[r2SCAN] one fluorine atom introduced into the amorphous W4N structure, energetically preferred site, mean of the cells (remark: a most stable site has a host atom moved to another place, and a lower one may have been missed; a learned potential made the glass): distance from F to the nearest host atom = 2.10 angstrom, coordination number of F = 3